{"compound": "Co8Sn", "space_group": "I4/mmm", "system": "(100) surface", "method": "r²SCAN", "surface energy [J/m2]": 2.00}
{"compound": "ZnSi₂S", "space_group": "R3m, rhombohedral", "method": "r2SCAN+rVV10", "shear modulus [GPa]": 51, "Young's modulus [GPa]": 128}
{"compound": "RuIr3BeSi2", "space_group": "Pnma", "method": "r²SCAN", "volume [Å³/atom]": 12.5}
{"compound": "BaLa4O6", "space_group": "Cmcm", "method": "r²SCAN", "bulk modulus [GPa]": 107}
{"compound": "SiSF8", "space_group": "P-4", "system": "(121) surface", "method": "r2SCAN+rVV10", "surface energy [J/m2]": 0.08}
{"compound": "Ba₄LaO₄", "space_group": "I4/m, tetragonal", "system": "(101) face", "method": "r²SCAN", "work function [eV]": 2.36}
{"compound": "romarchite (tin monoxide)", "method": "HSE06+D3", "density [g/cm³]": 6.81, "energy above competing phases [meV/atom]": 59, "measured": "density = 6.45 g/cm³ (tetragonal, 298 K)"}
{"compound": "CdZn(CN2)2", "space_group": "I212121", "method": "HSE", "calculated least direct gap [eV]": 4.51, "density [g/cm³]": 3.52, "energy above competing phases [meV/atom]": 53}
{"compound": "NiBe₃", "space_group": "Pm-3m, cubic", "method": "r²SCAN", "bulk modulus [GPa]": 159}
{"compound": "HfB2O5", "space_group": "Fdd2", "method": "r²SCAN", "calculated band gap [eV]": 3.90}
{"compound": "Lu₃InO₆", "space_group": "Ia-3, cubic", "system": "wavelength: 193, thickness: 1200, diameter: 40, bias: 3, gap: HSE06, bands: semilocal", "method": "HSE06, with r2SCAN's spin-orbit correction", "calculated band gap in the photodiode [eV]": 3.78}
{"compound": "Cu4CdZnO8", "space_group": "I-4m2", "method": "derived from AMSET without the carriers' screening of phonons (r2SCAN's bands fitted to HSE06's, with spin-orbit coupling), and from the phonons' Boltzmann equation (r2SCAN)", "peak figure of merit with electrons at 900 K for the lattice scaled from 300 K": 0.3}